Computed values

Task: estimate the r2SCAN result for NbN (space group I41md).
Answer: mass density 8.168 g cm⁻³, mean NN distance 2.219 Å, lattice constant a 2.905 Å, cell parameter along the c axis 10.31 Å and mean bond length between the N site and its 6 nearest neighbours 2.234 Å
Measurements on NbN (phase not stated) find a density of 8.4 g/cm³ (298 K).

Task: estimate the r2SCAN result for PbAg2SiO4 (space group I-4).
Answer: mass density 7.413 g cm⁻³, mean NN distance 1.937 Å, lattice constant a 6.165 Å, cell parameter along the c axis 6.071 Å and mean bond length between the Pb site and its 4 nearest neighbours 2.461 Å

Q: What does PBEsol give for In3Cu2Y3 (space group P-62m)?
A: The mass density is 6.941 g cm⁻³ and the mean NN distance is 2.902 Å.

Q: What does r2SCAN+D3(BJ) give for Re2TaSe4Te2 (space group P3m1)?
A: The mass density is 8.801 g cm⁻³, the mean NN distance is 2.602 Å, the lattice constant a is 3.494 Å, the cell parameter along the c axis is 20.07 Å and the mean bond length between the Re site and its 6 nearest neighbours is 2.524 Å.

Task: estimate the r2SCAN result for CoPt3 (space group Pm-3m) (+0.75% uniaxial strain along [110]).
Answer: mass density 18.48 g cm⁻³, mean NN distance 2.728 Å, shortest Co nearest-neighbour distance 2.728 Å, first-shell Co bond distance (max.) 2.759 Å and strain averaged over the two transverse directions -0.306 %

Task: estimate the r2SCAN result for AlGa4BN6 (space group P3m1).
Answer: mass density 5.347 g cm⁻³, mean NN distance 1.832 Å, lattice constant a 3.085 Å, cell parameter along the c axis 15.10 Å and avg. 1NN shell distance (N site) 1.886 Å

Q: What does r2SCAN give for ordered Mg0.25Hg0.75S0.25Te0.75 (space group R3m)?
A: The mass density is 6.612 g cm⁻³, the mean NN distance is 2.724 Å, the lattice constant a is 4.529 Å, the cell parameter along the c axis is 44.15 Å and the mean bond length between the Hg site and its 4 nearest neighbours is 2.770 Å.

Task: estimate the r2SCAN result for Pb6Ir7Y4 (space group Im-3m) (+1% strain applied along the [001] axis).
Answer: mass density 13.93 g cm⁻³, mean NN distance 2.856 Å, shortest Ir nearest-neighbour distance 2.765 Å, first-shell Ir bond distance (max.) 3.152 Å and strain averaged over the two transverse directions -0.261 %